HSE06 hybrid DFT run on Al2O3 on the As-terminated (001) face of GaAs, As atom (bonded to 1 Al at 2.41 Å, 2 Ga at 2.51 to 2.52 Å and 1 As at 2.51 Å; 2.5 Å from the defect's centre; 1.1 Å into the GaAs from the interface) at an As dangling bond (backed by two Ga) (charge +1; 0.8 Å into the GaAs from the interface) in a stack (remark: one small model of the interface) finished: intrinsic-atomic-orbital (IAO) charge of As (ground state) = -0.08 e